Calculated properties

Calculations on the recoil ejection of Si(OH)2 from the surface of α-quartz SiO2(0001) with 9.7 geminal silanols per nm² (17.04 eV recoil of Si(OH)2 as a whole along the outward surface normal, 2 Si-O bonds to the surface, Si 1.00 Å below the highest atom, 1.44 nm² cell, 0 K, single trajectory, departing fragment = kicked atoms plus any ligands still attached, minus any atoms that broke away) with r²SCAN molecular dynamics (remark: may be off, as the trajectory didn't conserve energy well) yield a restoring (binding) force on the ejecting fragment at 183.05 fs of 0.90 eV/Å, a restoring (binding) force on the ejecting fragment at 254.7 fs of -2.05 eV/Å and a restoring (binding) force on the ejecting fragment at 310.47 fs of -1.96 eV/Å.
Calculations on the recoil ejection of HfF from the surface of fluorinated monoclinic HfO2(-111) at a coverage of 18.3 F nm⁻² (Hf at z_top − 2.23 Å (z_top = highest atom), HfF kicked as one unit along the outward normal with its shared ligands, bonded to the surface via 3 Hf-O, 3 Hf-F and 1 F-Hf, A = 1.31 nm², T = 0 K, 22.28 eV recoil, single trajectory, fragment = kicked atoms + ligands that went with them − any that came off) with r²SCAN molecular dynamics yield a restoring (binding) force on the ejecting fragment at 103.39 fs of 1.52 eV/Å, a restoring (binding) force on the ejecting fragment at 127.19 fs of 0.16 eV/Å, a restoring (binding) force on the ejecting fragment at 151.1 fs of 2.19 eV/Å, a restoring (binding) force on the ejecting fragment at 179.19 fs of -0.06 eV/Å, a restoring (binding) force on the ejecting fragment at 206.18 fs of -0.64 eV/Å and a restoring (binding) force on the ejecting fragment at 233.1 fs of 0.59 eV/Å.